According to transition-state theory on r²SCAN+rVV10, tricarbonyl(trimethylenemethane)ruthenium adsorbed on a full inhibitor layer of phenol (bound by phenol → C6H5O* + ½ H2; 5.6 per nm²), less one molecule per cell, on TiN (100), bare (lateral cell area 1.78 nm², under 10 Pa of gas) (remark: not checked against measurements; with estimated vibrations) has a lg θ_eq for molecular adsorption at 250 °C, with no reactions considered of -7.1.
According to transition-state theory on optB88-vdW//r²SCAN+rVV10, tetrakis(dimethylamido)hafnium adsorbed on a full inhibitor layer of aniline (bound by aniline + OH* → C6H6N* + H2O; 4.6 per nm²) on OH-terminated monoclinic HfO2(-111) (2.3 terminal and 2.3 bridging OH nm⁻²) (lateral cell area 1.31 nm², under 10 Pa of gas) (remark: not checked against measurements; with estimated vibrations) has a lg θ_eq for molecular adsorption at 250 °C, with no reactions considered of -7.9.
According to transition-state theory on r²SCAN+rVV10, HfCl4 adsorbed on a full inhibitor layer of butanethiol (bound by BuSH + NH2* → C4H9S* + NH3; 3.4 per nm²) on Si(100)-(2×1), with one NH2 and one H on each dimer, and every NH2 on the same side of the row (1.18 nm² cell, gas at 10 Pa) (remark: not checked against measurements; with estimated vibrations) has a lg θ_eq for molecular adsorption at 250 °C, with no reactions considered of -4.9.
According to transition-state theory on ωB97M-V//r²SCAN+rVV10, tris(tert-butoxy)(hydroxy)silane adsorbed on a full inhibitor layer of (dimethylamino)trimethylsilane (bound by SiMe3(NMe2) + H* → SiC3H9* + C2H7N; 0.7 per nm²) on methylated amorphous SiO2 with 2.8 Si-CH3/nm² and 1.4 OH/nm² (model of SiOCH) (lateral cell area 1.45 nm², under 10 Pa of gas) (remark: not checked against measurements; one patch of a glass that a learned potential made; the slab may have a lower form; with estimated vibrations) has a lg θ_eq for molecular adsorption at 250 °C, with no reactions considered of -6.6.